DFT results

Q: What does r2SCAN+rVV10 give for a Sb16Se21S3(1-11) slab (P-1)?
A: The surface formation energy is 0.26 J m-2.

Q: What does HSE give for CaAg2SiS4 (I222)?
A: The calculated min. direct gap is 1.99 eV.

Task: estimate the an NMR calculation (GIPAW in r2SCAN-L) result for MgB7 (Imma) (element: B).
Answer: largest span of ¹¹B's shielding 33.9 ppm

Task: estimate the DD-r2SCANH with spin-orbit coupling result for Ca3PbSe4 (I4/mmm).
Answer: calculated bandgap 1.45 eV

Q: What does r2SCAN+rVV10 give for La4GaTe3 (Pm-3m)?
A: The formation energy per atom is -1.56 eV per atom.

Task: estimate the r²SCAN result for Nb2OsAl3 (P63/mmc).
Answer: density 8.16 g/cm3, ΔE vs. competing phases -15 meV atom⁻¹, cohesive energy 5.80 eV per atom and density of states at the Fermi level 0.56 per eV per atom

In the lab, Al2S3 (wurtzite) shows a band gap of 4.1 eV (298 K).
Task: estimate the HSE result for Al2S3 (C2/m).
Answer: calculated bandgap 2.65 eV

Task: estimate the r²SCAN result for SbAs7O20 (P1).
Answer: formation energy per atom -1.19 eV per atom

Task: estimate the r²SCAN result for Zr4GaSb (P-6m2).
Answer: bulk modulus B 115 GPa

Task: estimate the r2SCAN+rVV10 result for Ir4Si3As2Te3 (Pc).
Answer: bulk modulus B 156 GPa

Task: estimate the r²SCAN result for Nd3Os4Ge13 (Pm-3n) (remark: 4f moments left out).
Answer: total magnetic moment per atom 0.00 μ_B/atom

Task: estimate the r²SCAN result for a Mg2InSbN4(230) slab (Pmn2_1).
Answer: surface formation energy 1.43 J m-2

Task: estimate the r²SCAN result for Ti3SnC (Pm-3m).
Answer: density 6.00 g/cm3, ΔE vs. competing phases 63 meV atom⁻¹, cohesive energy 5.63 eV per atom and density of states at the Fermi level 0.73 per eV per atom

Q: What does HSE give for Mg6Zn7InTe7Se7 (R3) (carriers: electrons)?
A: The minimum eigenvalue of the non-SOC HSE06 electron effective mass tensor is 0.42 mₑ, the largest principal electron effective mass (HSE06, no spin-orbit coupling) is 0.43 mₑ, the assured electron density-of-states effective mass (HSE06, without SOC) is 0.38 mₑ, the Nv*K* (electrons, HSE06 w/o SOC) is 0.80, the assured Fermi surface complexity factor for electrons from HSE06 without spin-orbit coupling is 0.80 and the non-SOC HSE06 minimum direct CB to CB+1 energy difference near the conduction band bottom is 0.76 eV.

Task: estimate the r2SCAN+rVV10 result for NbMo3O11 (P21/m).
Answer: mean atomic volume 15.1 Å³ per atom

Task: estimate the r²SCAN result for Ni4Sn3 (Pm).
Answer: mean atomic volume 15.5 Å³ per atom

Task: estimate the r²SCAN result for the (001) surface of K4BaO(CN2)2 (C2/m).
Answer: surface formation energy 0.26 J m-2

Task: estimate the r²SCAN result for a BaRhPdInSn(100) slab (P4/nmm).
Answer: vacuum work function 3.47 eV

Task: estimate the r²SCAN result for the H_i defect in Ni5Pd (Cmmm).
Answer: interstitial hydrogen binding energy -0.15 eV, relaxation volume of one H interstitial 1.8 Å3, total magnetic moment of the cell with one extra H atom relative to the pristine cell -0.65 Bohr magnetons and drop in the cell's total magnetization with one H atom added 0.65 Bohr magnetons

Task: estimate the BEEF-vdW result for NaGaSi2O6 (Pbca).
Answer: density 3.73 g/cm3

Task: estimate the RPBE result for a Ni2CuAl(112) slab (I4/mmm).
Answer: RPBE adsorption energy of O -0.11 eV, RPBE adsorption energy of C 2.56 eV and ΔE_C* − ΔE_O* (RPBE) 2.67 eV

In experiments on Nb5Ge3 (I4/mcm), the density is 8.55 g/cm³ (W5Si3 type, X-ray density).
Task: estimate the MS2 result for Nb5Ge3 (I4/mcm).
Answer: density 8.64 g/cm3 and density of states at the Fermi level 0.46 per eV per atom

Q: What does GGA-PBEsol give for Hf4AgB6Bi (P3m1)?
A: The formation energy per atom is -0.80 eV per atom.

Task: estimate the r²SCAN result for NaZr6C2 (P-3m1) (remark: the magnetic order is undecided).
Answer: largest site-resolved magnetic moment 0.30 Bohr magnetons, saturation magnetization 0.03 T, spin polarization ratio at the Fermi energy (absolute value) 1 % and energy of the lowest non-ferromagnetic order relative to the ferromagnetic state 0.0 meV per magnetic atom